At the DFT (PBEsol) level, monoclinic HfN6Zr5 (space group C2/m, #12) (+1.5% [010]/[001] shear strain) shows an average nearest-neighbor distance of 2.250 Å, a distance from zirconium to the closest atom in its first coordination shell of 2.260 Å and a first-shell Zr bond distance (max.) of 2.316 Å. According to DFT (PBEsol), zinc-blende GaN (in the unit cell of AlN) has an average nearest-neighbor distance of 1.896 Å and a mean bond length between the Ga site and its 4 nearest neighbours of 1.896 Å. According to DFT (PBE), cubic Cl6SnTl2 (space group Fm-3m, #225) (+1.6% (110) biaxial strain, out-of-plane dimension fixed) has an average nearest-neighbor distance of 2.702 Å, a distance from thallium to the closest atom in its first coordination shell of 3.503 Å and a first-shell Tl bond distance (max.) of 3.859 Å. At the DFT (PBEsol) level, kalsilite (AlKO4Si) (space group P6_3, #173) (-3% (11-20) biaxial strain, out-of-plane dimension fixed) shows an average nearest-neighbor distance of 1.802 Å, a distance from potassium to the closest atom in its first coordination shell of 2.812 Å and a first-shell K bond distance (max.) of 2.936 Å. According to DFT (PBEsol), orthorhombic MoSi4Ti3 (space group Pmmm, #47) (-2.25% (010) biaxial strain, out-of-plane dimension fixed) has an average nearest-neighbor distance of 2.503 Å, a distance from silicon to the closest atom in its first coordination shell of 2.493 Å and a first-shell Si bond distance (max.) of 2.842 Å. According to r2SCAN meta-GGA, orthorhombic Cl6CsRbSr2 (space group Amm2, #38) (+1% (001) biaxial strain, out-of-plane dimension fixed) has an average nearest-neighbor distance of 3.000 Å, a distance from strontium to the closest atom in its first coordination shell of 2.872 Å and a first-shell Sr bond distance (max.) of 2.935 Å. According to DFT (PBE), hexagonal C2PbV4Zn (space group P-6m2, #187) (in the unit cell of Ti4ZnPbC2) has an average nearest-neighbor distance of 2.315 Å and a mean bond length between the V site and its 3 nearest neighbours of 2.068 Å. At the DFT (PBE) level, orthorhombic AsGa3Sb2 (space group Imm2, #44) (+1% [010] uniaxial strain, lateral dimensions fixed) shows an average nearest-neighbor distance of 2.572 Å, a distance from gallium to the closest atom in its first coordination shell of 2.509 Å and a first-shell Ga bond distance (max.) of 2.705 Å. At the PBE+D3(BJ) level, 1T-HfS2 (+2.25% [1-100]/[11-20] shear strain) shows an average nearest-neighbor distance of 2.527 Å, a distance from hafnium to the closest atom in its first coordination shell of 2.527 Å and a first-shell Hf bond distance (max.) of 2.545 Å. According to DFT (PBE), Ni2In-type GeMnNi (+3% [1-100] uniaxial strain, lateral dimensions fixed) has an average nearest-neighbor distance of 2.467 Å, a distance from germanium to the closest atom in its first coordination shell of 2.386 Å and a first-shell Ge bond distance (max.) of 2.775 Å. According to DFT (PBE), an isolated sheet of PtSe4Sn has an average nearest-neighbor distance of 2.570 Å, a distance between the outermost atomic planes of 3.018 Å, a unit-cell edge length a of 3.810 Å, a b lattice parameter of 6.581 Å and a mean bond length between the Se site and its 3 nearest neighbours of 2.634 Å. At the rev-vdW-DF2 level, trigonal NbPt2Se6 (space group P-3m1, #164) (+1.8% [1-100]/[0001] shear strain) shows an average nearest-neighbor distance of 2.559 Å, a distance from platinum to the closest atom in its first coordination shell of 2.512 Å and a first-shell Pt bond distance (max.) of 2.521 Å. According to DFT (PBEsol), monoclinic O8TiV2W (space group Pm, #6) (in the unit cell of Hf2WTiO8) has an average nearest-neighbor distance of 1.922 Å and a mean bond length between the V site and its 6 nearest neighbours of 2.050 Å. According to DFT (PBE), rhombohedral EuMnO2 (space group R-3m, #166) (+2% (0001) biaxial strain, out-of-plane dimension fixed) (remark: not the ground state) has an average nearest-neighbor distance of 2.387 Å, a distance from oxygen to the closest atom in its first coordination shell of 2.354 Å and a first-shell O bond distance (max.) of 2.488 Å. At the DFT (PBEsol) level, orthorhombic CoNi3 (space group Cmmm, #65) (+2% (001) biaxial strain, out-of-plane dimension fixed) shows an average nearest-neighbor distance of 2.439 Å, a distance from cobalt to the closest atom in its first coordination shell of 2.439 Å and a first-shell Co bond distance (max.) of 2.496 Å. According to DFT (PBE), an isolated sheet of S3Sb4Te3 (+1% in-plane biaxial strain) has an average nearest-neighbor distance of 2.728 Å, a distance between the outermost atomic planes of 7.369 Å, a distance from antimony to the closest atom in its first coordination shell of 2.514 Å and a first-shell Sb bond distance (max.) of 3.239 Å. At the DFT-LDA level, hexagonal GeLi8O6 (space group P6_3cm, #185) (+4.5% [1-100] uniaxial strain, lateral dimensions fixed) shows an average nearest-neighbor distance of 1.864 Å, a distance from oxygen to the closest atom in its first coordination shell of 1.751 Å and a first-shell O bond distance (max.) of 2.258 Å. According to DFT (PBE), tetragonal Cu4RbS3 (space group P4/mmm, #123) (+1.8% [110]/[001] shear strain) has an average nearest-neighbor distance of 2.477 Å, a distance from rubidium to the closest atom in its first coordination shell of 3.433 Å and a first-shell Rb bond distance (max.) of 3.950 Å. At the DFT (PBEsol) level, T′-CuLa2O4 (space group I4/mmm, #139) (+1.5% [100] uniaxial strain, lateral dimensions fixed) shows an average nearest-neighbor distance of 2.201 Å, a distance from copper to the closest atom in its first coordination shell of 1.981 Å and a first-shell Cu bond distance (max.) of 2.010 Å. According to r2SCAN meta-GGA, orthorhombic Nb3TaW4 (space group Cmmm, #65) (+4.5% [001]/[010] shear strain) has an average nearest-neighbor distance of 2.751 Å, a distance from tantalum to the closest atom in its first coordination shell of 2.795 Å and a first-shell Ta bond distance (max.) of 3.426 Å. According to DFT (PBE), orthorhombic BN2Sc (space group Pmmn, #59) (in the unit cell of InBN2) has an average nearest-neighbor distance of 1.632 Å and a mean bond length between the Sc site and its 3 nearest neighbours of 2.016 Å. According to r2SCAN meta-GGA, AuInO2 (space group R-3m) (-3% uniaxial strain along [11-20], other dimensions held) has an average nearest-neighbor distance of 2.071 Å, a distance from indium to the closest atom in its first coordination shell of 2.158 Å and a first-shell In bond distance (max.) of 2.179 Å. According to rev-vdW-DF2, hexagonal BN2Sb (space group P-6m2, #187) (in the unit cell of AlBN2) has an average nearest-neighbor distance of 1.665 Å and a mean bond length between the Sb site and its 3 nearest neighbours of 1.665 Å. At the DFT (PBEsol) level, Co3Ni5Si3Ge (space group Pm) (+1.12% shear strain between [001] and [100]) shows an average nearest-neighbor distance of 2.304 Å, a distance from germanium to the closest atom in its first coordination shell of 2.330 Å and a first-shell Ge bond distance (max.) of 2.646 Å.